Formula & Symmetry & System & Theory & Calculated minimum direct band gap [eV] \\
\hline
Li3NbS2Se2 & Cmm2 & -1.6% biaxial strain in the (100) plane & r²SCANh & 3.728 \\
Ca3HfTiO7 & I4mm & at 4 GPa & DFT-PBEsol & 2.073 \\
NbIrSi & F-43m & - & M06 & 2.461 \\
lutetium sulfide & Pnma & - & DFT-PBEsol & 0.435 \\
K4Pt2Te3Se & Cm & (100)-plane biaxial strain: -0.8% & AM05 & 1.076 \\
Hf3ZrNi4Ga2Sb2 & C2 & uniaxial strain ε = +2.4% along [001] & DFT-PBEsol & 0.409 \\
CsGeO6I & P312 & - & LC-ωPBE & 10.30 \\
indium tellurate & Cmce & - & revM11 & 6.526 \\
Cs2MgSnSe4 & I-42m & - & DFT-PBEsol & 1.843 \\
Pb3Zn3Se5Te & P3m1 & - & DFT (LDA) & 1.018 \\
CsMg2Cd2As3 & P4mm & - & DFT-PBEsol & 0.923 \\
TaNbO5 & Cm & shear strain of +4.5% between the [001] and [010] directions & r²SCAN0 & 5.579 \\